Formula; Symmetry; Case; Method; Remark; Result
Pd₄Au₅; -; film, in (100) orientation,, ~8 Å thick ({110} of the parent cubic lattice), outermost Au replaced by Cu; HSE12s+SOC; -; calculated band gap Eg 0.00 eV
(101)-oriented Sc₄Zn surface; No. 139; 6.4 Å thick film; HSE; -; electronic DOS in a window of about ±0.2 eV centered on the Fermi energy 0.738 states/eV per atom
Sc₂ZnGa; No. 123; Ga-site Sn, sublattice concentration 1/8; GGA-PBEsol; -; substitution energy 0.05 eV
Ta₅Si₃ (pentatantalum trisilicide); No. 69; Si-site Pd (9-fold site), sublattice concentration 1/12; r²SCAN; -; electronic DOS in a window of about ±0.4 eV centered on the Fermi energy 0.300 states/eV per atom
(100)-oriented Au₅Cu₂ surface; No. 15; 12.6 Å thick film; HSE; -; electronic DOS in a window of about ±0.2 eV centered on the Fermi energy 0.224 states/eV per atom
Ca₂Pd₄InSb₃; No. 115; neutral Pd-on-Ca antisite, vs. pure elements, 30 atoms/cell; MACE-MPA-0 (machine-learned potential); -; formation energy 2.76 eV
Y₆RuI₁₀; No. 2; neutral Ru-on-I antisite (site 2 of 5), vs. pure elements, 34 atoms/cell; GGA-PBEsol; -; formation energy 4.54 eV
Rh₂Si; No. 62; -; LDA; -; electronic DOS in a window of about ±0.4 eV centered on the Fermi energy 0.673 states/eV per atom
LiZrRhSn; No. 216; neutral Li-on-Zr antisite, vs. pure elements, 32 atoms/cell; r²SCAN+D3(BJ); -; formation energy 2.23 eV
CrSiTe₃ (chromium silicon telluride); No. 148; Si-site B, sublattice concentration 1/6; HSE; doubtful: the moment doesn't fit the electron count, so bands are partly filled on this k-mesh; "calculated gap between the highest occupied and lowest unoccupied levels 0.000 eV; total spin moment ms of the cell 17.5 Bohr magnetons; maximum atom-resolved spin moment 3.443 Bohr magnetons"
NiZrF₆; No. 148; -; optB88-vdW; -; calculated gap between the highest occupied and lowest unoccupied levels 1.757 eV
LaIr₂GaGe; No. 129; neutral Ga-on-Ge antisite, supercell of 30 atoms; r²SCAN+SOC; -; electronic DOS in a window of about ±0.4 eV centered on the Fermi energy 0.525 states/eV per atom